Sn<sub>2</sub>GeSe<sub>6</sub> (space group P-31m), atomically thin sheet, 1L nanosheet by HSE06@PBE => calculated E<sub>g</sub>^dir 1.490 eV
TaN(10-10) (space group P6<sub>3</sub>/mmc), 10.2 Å thick film by AM05 => DOS within ~0.2 eV of E<sub>F</sub> 0.417 states/eV per atom